Computed values

* an O vacancy with added Cl near the interface of SiO2 on Si0.75Ge0.25(001) strained to Si, 0.3 Å into the Si0.75Ge0.25 from interface 1: DFT (r2SCAN) (remark: one site in one model; shallow levels aren't counted) stable defect charge at EF − EV = 0, with EV that of Si0.75Ge0.25 1 e, lowest-energy charge state with the Fermi level at the Si0.75Ge0.25 CBM -1 e